According to DFT (r2SCAN), CaHgCdF6 (calcium mercury cadmium fluoride) (P42nm) has a nearest-neighbour bond length d(Cd–F) of 2.21 Å, a nearest-neighbour bond length d(Ca–F) of 2.24 Å and a nearest-neighbour bond length d(Hg–F) of 2.27 Å. At the r²SCAN+rVV10 level, Ba3Ag2S4 (barium silver sulfide) (C2/m) shows a shear modulus μ of 24.4 GPa, a Young's modulus E of 63.2 GPa, a Poisson's ratio ν of 0.29, a ρ_calc of 5.32 g/cm3, a bulk modulus −V(∂P/∂V) of 50.9 GPa and a universal anisotropy index (5G_V/G_R + K_V/K_R − 6) of 0.59.